Computed values

PBEsol ΔSCF on r2SCAN+rVV10 geometries predicts that a surface Pt atom (bonded to 9 Pt, and to Ge of the adsorbate; 0.1 Å above the adsorbate-free surface's top heavy atom) beside the adsorbed product of the step GeH4 → GeH3* + H* on clean Pt(111) surface (adsorbate coverage of 0.94 per nm²) (remark: its lab check passed, but had no case like this; the program warned about the relaxation's electronic state; the product may have lower forms) has a Pt 4f7/2 binding energy (referenced to the Fermi level, calibrated to one measured line) of 71.29 eV and a Pt 4f7/2 CLS relative to the substrate component of 0.22 eV.